DFT results

| compound | symmetry | case | theory | remark | surface energy σ [J/m^2] |
|---|---|---|---|---|---|
| FeCo2Ni2 | R-3m, #166 | (10-11) slab, 8.5 Å thick layer | DFT (PBEsol) | - | 2.83 |
| Li2PtO3 | C2/m | (010) surface, 13.5 Å film | OFR2 | doubtful: it includes the strain energy of another functional's geometry | 2.88 |
| TiAu2Al | Fm-3m | (110) surface, 4.5 Å film | r2SCAN meta-GGA | - | 1.29 |
| La3Ni4Si2 | C2/m, #12 | (010) slab, 4.0 Å thick layer | DFT (PBEsol) | - | 1.36 |
| RuNiGeSi | P2_1, #4 | (100) slab, 4.6 Å thick layer | r2SCAN meta-GGA | - | 1.98 |
| Rh2Pt3 | I4/mmm, #139 | (101) slab, 8.1 Å thick layer | r2SCAN meta-GGA | - | 2.26 |
| Mg3PtPd | Cmcm, #63 | (010) slab, 15.9 Å thick layer | HSE06 hybrid DFT | doubtful: it includes the strain energy of another functional's geometry | 0.60 |
| MgTiZn | P4/nmm, #129 | (001) slab, 10.3 Å thick layer | DFT-LDA | doubtful: it includes the strain energy of another functional's geometry | 0.82 |